{"compound": "Nb13Rh3", "space_group": "Amm2", "method": "r2SCAN", "net magnetization [μ_B/atom]": 0.0}
{"compound": "Bi8Ge5O20(CO4)", "space_group": "I-4", "method": "r²SCANh", "net magnetization [μ_B/atom]": 0.0}
{"compound": "CaEu2Zn", "space_group": "P4/mmm", "method": "r²SCAN+rVV10", "net magnetization [μ_B/atom]": 0.0}
{"compound": "V3SeCl7", "space_group": "P3m1", "method": "r2SCAN", "net magnetization [μ_B/atom]": 0.0}
{"compound": "Zr3Cd3N", "space_group": "Fd-3m", "method": "r²SCAN+rVV10", "net magnetization [μ_B/atom]": 0.0}
{"compound": "Cu2SnSe2S", "space_group": "Cmc21", "method": "r2SCAN", "net magnetization [μ_B/atom]": 0.0}
{"compound": "TaWB", "space_group": "Cm", "method": "r2SCAN", "net magnetization [μ_B/atom]": 0.0}
{"compound": "Cu2GeTeS2", "space_group": "Cmc21", "method": "r2SCAN", "net magnetization [μ_B/atom]": 0.0}
{"compound": "ordered CdSe0.2S0.8", "space_group": "R3m", "method": "r²SCAN+rVV10", "net magnetization [μ_B/atom]": 0.0}
{"compound": "Mn3ClF5", "space_group": "Cmmm", "method": "r²SCAN+U", "net magnetization [μ_B/atom]": 0.0}
{"compound": "Sr2RhCu", "space_group": "R3m", "method": "r2SCAN", "net magnetization [μ_B/atom]": 0.0}
{"compound": "RuCuGa2", "space_group": "Cmme", "method": "r2SCAN", "net magnetization [μ_B/atom]": 0.0}